First-principles data

The (100) surface of Zr2Co2Sn in P4/mbm (10.6 Å film) was studied in HSE06 (remark: doubtful: it includes the strain energy of another functional's geometry), where its surface energy γ equals 1.91 J m-2.
MgTiN₂ (10-10) in R-3m, #166 (d_slab = 6.1 Å) was studied in PET-OMat-S (machine-learned potential), where its surface energy γ equals 3.30 J m-2.
Within r²SCAN, the (010) surface of Ba2SiO4 in P21/m (8.5 Å film) is found to have a surface energy γ of 0.65 J m-2.
Within r2SCAN+D3(BJ)+SOC, Cs₂KI₃ (10-10) in P-3m1, #164 (d_slab = 13.6 Å) is found to have a surface energy γ of 0.27 J m-2.
Within LDA, the (11-20) surface of pilsenite (Bi4Te3) in R-3m (6.7 Å film) (remark: doubtful: it includes the strain energy of another functional's geometry) is found to have a surface energy γ of 0.53 J m-2.
boron trioxide-II (010) (d_slab = 6.9 Å) was studied in r²SCAN (remark: doubtful: it includes the strain energy of another functional's geometry), where its surface energy γ equals 0.65 J m-2. Measurements on B2O3 (phase not stated) find a mean surface energy of 0.096 J/m² (solid).
Within HSE06, LaPtGa₂ (100) in Cmcm, #63 (d_slab = 8.7 Å) (remark: doubtful: it includes the strain energy of another functional's geometry) is found to have a surface energy γ of 1.22 J m-2.
Pd₈SnSb₂ (100) in C2/m, #12 (d_slab = 13.8 Å) was studied in HSE06 (remark: doubtful: it includes the strain energy of another functional's geometry), where its surface energy γ equals 1.02 J m-2.